Computed values

crystal & system & method & remark & result \\
\hline
a-In–Ga–Zn–O with cation ratio In:Ga:Zn = 1:1:2 & In atom (neighbours O at 2.13, 2.14, 2.30, 2.33 and 2.35 Å; nearest metal Zn at 2.92 Å; 2.11 Å from the defect) with the most spin in its sphere at an O vacancy (charge +1; the missing O was bonded to 2 In and 2 Zn; nearest metals Zn at 2.0 Å, In at 2.1 Å, In at 2.3 Å, Zn at 2.4 Å and In at 3.2 Å) & HSE06 on r2SCAN geometries & not checked against measurements; a learned potential made the glass; this method's Ga and In couplings were 30 to 70% too small in two measured radicals; the isotropic part lacks core polarization; this form is never the stable one in HSE06 & ¹¹⁵In hyperfine tensor average (A_xx + A_yy + A_zz)/3 2561 MHz; A_min(¹¹⁵In) (hyperfine principal value of smallest magnitude) 2503 MHz; principal hyperfine parameter A_ii of ¹¹⁵In (second largest in magnitude) 2504 MHz; principal ¹¹⁵In hyperfine coupling constant of greatest magnitude 2677 MHz \\
aqueous cleavage of the B-N bond of B(NH2)(OH)-NHB(NH2)2 (a cluster model of boron nitride) by HF2⁻ & associative pathway, 3 additional explicit waters, etchant concentration 1 mol/L & r2SCAN-D4/SMD//B3LYP-D4 & this method missed its lab check; the change with temperature is unreliable & log10(k_Eyring/s⁻¹) per bond at 80 °C with 1 mol/L etchant 4.7 \\
reduced-density amorphous InGaZnO₄ (ρ = 4.75 g cm⁻³) & 10 O atoms (those within 4 Å of the defect) at interstitial H (charge -1; as H on metal; nearest metals Ga at 1.6 Å, Zn at 2.4 Å, Ga at 3.3 Å, Zn at 3.4 Å and Zn at 3.5 Å) & r²SCAN & not checked against measurements; a learned potential made the glass; usually not the lowest form at this charge; without the cell's charged background, about 0.2 eV higher per unit of positive charge & mean O 1s binding energy shift in the initial-state approximation, relative to the same atoms without the defect -0.14 eV \\
initially bare GaAs(110), after adsorbing 13.3 Cl per nm² & removal of one surface atom as GaCl3(g), 1.35 nm² cell & rev-vdW-DF2//r2SCAN+rVV10 & not checked against measurements; a rebuilt layer, which a real surface needn't reach; an upper bound & ΔE_removal at the most favorable site found, with any ligands drawn from the surface 0.97 eV \\
Mo(110) (clean surface) & HfCl4 adsorbed, in-plane cell area 1.12 nm² & transition-state theory on r2SCAN+rVV10 & - & Arrhenius E_a for molecular desorption at 250 °C 3.12 eV; log10 of the pre-exponential factor for molecular desorption in s⁻¹ at 250 °C 17.1; log10 k_des (k_des in s⁻¹) for desorption of the intact molecule at 150 °C -20.1; log10 k_des (k_des in s⁻¹) for desorption of the intact molecule at 250 °C -13.0; log10 k_des (k_des in s⁻¹) for desorption of the intact molecule at 350 °C -8.2; log10 k_des (k_des in s⁻¹) for desorption of the intact molecule at 450 °C -4.7 \\
cubic BAs & iron-for-boron substitution, zero net charge, N↑ − N↓ = 1 & r²SCAN & rough, as its spin state depends on the k-points & d_Fe–As (4 nearest As) 2.21 Å; spring constant along the Fe–As axis for each of the 4 nearest As atoms 12.7 eV/Å² \\
CoCp2 adsorbed on bare Ti(0001) & molecularly adsorbed at 0.84 per nm² & r2SCAN+rVV10 & partly dissociated, with a bond stretched by over 18%; may include a change of the slab's magnetic state; the slab's magnetism is unchecked; the slab's magnetism is probably much exaggerated & substrate deformation energy E_def,sub 0.83 eV; ΔE_def of the adsorbate 6.66 eV; adsorbate-surface interaction energy relative to the deformed fragments -12.60 eV; ΔE_c,nl on adsorption (nonlocal dispersion term) -0.88 eV \\
metal-ferroelectric-metal stack of (001)-oriented Pca2_1 Hf₀.₅Zr₀.₅O₂ and Co-terminated CoSi₂(001) at zero bias & 8 cation planes thick, ordered alloy, fluorite-type CoSi2 strained to fit the film, abrupt single-domain model, polarization counted from cubic fluorite, at the interface that the polarization points away from & r2SCAN+rVV10 & not checked against measurements; the electrode is strained by up to 5.1% & areal density of Zr(film)–Co(electrode) contacts 11.4 per nm²; shortest Zr(film)–Co(electrode) distance 3.24 Å; ⟨d⟩ of Zr(film)–Co(electrode) contacts 3.45 Å \\
Ga₂O₃ with an amorphous structure & Ga atom (bonded to 5 O; 3.44 Å from the defect) at interstitial H (charge -1; as H on metal; nearest metals Ga at 1.5 Å, Ga at 1.9 Å, Ga at 2.9 Å, Ga at 3.2 Å and Ga at 3.3 Å) & LAK on r2SCAN geometries & such values missed their lab check; a learned potential made the glass; usually not the lowest form at this charge & NQCC C_Q for Ga-71 10.6 MHz \\
wurtzite ZnO & complex of a vacant zinc site and a tin-for-zinc substitution, charge +2, spin 1, about Cs symmetry, nucleus: Zn with 4 O at 1.94 to 2.02 Å, 2.02 Å from the atom with the most spin, mean of 2 alike & r2SCAN on HSE06 geometries & the isotropic part lacks core polarization & isotropic part of the zinc-67 hyperfine coupling -9.74 MHz; ⁶⁷Zn anisotropic hyperfine constant b (A∥ = a + 2b) 1.25 MHz \\
Ru(0001)-(2×2) with 0.25 ML of O in hcp sites & surface Ru atom (bonded to H and 9 Ru, and to Se of the adsorbate; 1.1 Å below the adsorbate-free surface's top heavy atom) beside reacted H2Se (split into HSe (on Ru) and H (on Ru)), adsorbed at an areal density of 0.99/nm² & r2SCAN+rVV10 & other products may be lower & length of the Ru–H bond 1.83 Å; minimum Ru–Ru bond length 2.61 Å; largest bonded Ru–Ru distance 2.76 Å; substrate–adsorbate bond distance d(Ru–Se) 2.51 Å \\
a free-standing (100) film of 7 cation layers cut from rock salt (Fm-3m) MgO & 3×3 cell, bare, doped with 1 Ca for Mg per 79 Å² cell, dopants in the middle layers & r2SCAN on r2SCAN+rVV10 geometries & not checked against measurements & solution energy (taking up rock-salt CaO and giving off rock-salt MgO) 1.159 eV per Ca; absolute change on doping in the vacuum-level difference between the two faces 0.00 eV \\